{"compound": "LiRh3", "space_group": "Imm2, No. 44", "method": "LAK", "remark": "not checked against measurements", "product ρλ of resistivity and mean free path (constant mean free path, along a) [×10⁻¹⁶ Ω m²]": 4.62, "product ρλ of resistivity and mean free path (constant mean free path, along b) [×10⁻¹⁶ Ω m²]": 10.4, "product ρλ of resistivity and mean free path (constant mean free path, along c) [×10⁻¹⁶ Ω m²]": 6.66, "product ρλ of resistivity and mean free path (constant mean free path, averaged over directions) [×10⁻¹⁶ Ω m²]": 6.49}